First-principles data

gaseous WO2Cl, name: chlorodioxotungsten | B2GP-PLYP-D3(BJ)//ωB97X-D3(BJ) (remark: not checked against measurements) | vertical IE: 9.80 eV | adiabatic ionization potential: 9.27 eV | vertical electron affinity: 2.31 eV | adiabatic electron affinity (EA_a): 2.52 eV | VDE of the anion: 2.60 eV